Simulation summary

* Si(111) with one H bonded to every outermost Si atom, etch step (*Si)GeCl3 + H(g) → *Si• + GeHCl3(g) (H• breaking the last Ge-Si back bond, from the Ge side), surface area of 1.15 nm² per cell: HSE06-D3(BJ)//r2SCAN+rVV10 (remark: this method missed its lab check on barriers; its electronic state is in doubt; semilocal DFT tends to lower or remove radicals' barriers; the saddle covers only a later part of the step) ΔE‡ relative to the initial state 0.05 eV, overall barrier including desorption (largest rise from any state to a later one) 0.49 eV
* amorphous Al2O3 with 7.2 OH per nm², reaction OH* + PhSH → SPh* + H2O (PhSH = benzenethiol), 1.11 nm² cell: HSE06-D3(BJ)//r2SCAN+rVV10 (remark: r2SCAN+rVV10 missed its lab check on barriers; a lower path may exist; one patch of a glass that a learned potential made; the slab has a lower form) ΔE‡ (from the adsorbed state) 0.80 eV, apparent activation energy relative to the separated reactants -0.41 eV